Simulation summary

DFT-HSE06 predicts that a native Zr interstitial in m-ZrO₂ (charge +3, spin 1/2, about C1 symmetry, nucleus: Zr with 7 O at 2.01 to 2.36 Å and 1 Zr at 2.57 Å, 2.57 Å from the atom with the most spin) (remark: not checked against measurements) has a quadrupole coupling eQVzz/h of ⁹¹Zr of 37.0 MHz and a field-gradient asymmetry η of 0.15. r2SCAN on HSE06 geometries predicts that a vacancy of O next to a vacancy of Zr in HfZrO4 (space group Pc) (polar orthorhombic phase, Hf and Zr in alternate (001) planes, charge -3, spin 1/2, on the O site with 1 Hf and 2 Zr at a mean 2.11 Å, about C1 symmetry, nucleus: Zr with 6 O at 2.00 to 2.28 Å, with the most spin) has a quadrupole coupling eQVzz/h of ⁹¹Zr of -37.4 MHz and a net spin on the atom (in its Voronoi cell) of 0.291 electrons.